First-principles data

Compound; Case; Theory; Remark; E_removal (easiest site found, any ligands from the surface) [eV]
S-adsorbed Mo(211) (θ = 12.4 S/nm², initially adsorbate-free surface); removal of one surface atom as Mo(g), lateral cell area of 0.97 nm²; RPBE//r²SCAN+rVV10; "not checked against measurements; a rebuilt layer, which a real surface needn't reach; an upper bound; r2SCAN+rVV10's magnetism here may be an artefact"; 5.81
β-Si₃N₄(101̄0) with 3.0 HBr/nm² adsorbed on the bare surface; removal of one surface atom as NH3(g), lateral cell area of 1.32 nm²; rev-vdW-DF2//r²SCAN+rVV10; "not checked against measurements; a rebuilt layer, which a real surface needn't reach; an upper bound"; 8.95
Si(100)-(2×1), with one H on each dimer atom, after adsorbing 2.5 HF per nm²; removal of one surface atom as SiF3(g), 1.18 nm² cell; HSE06//r²SCAN+rVV10; "not checked against measurements; a rebuilt layer, which a real surface needn't reach; an upper bound"; 3.09
initially bare amorphous HfO2, after adsorbing 15.1 HF per nm²; removal of one surface atom as H2O(g), 1.20 nm² cell; HSE06//r²SCAN+rVV10; "not checked against measurements; a rebuilt layer, which a real surface needn't reach; an upper bound; one patch of a glass that a learned potential made"; 0.76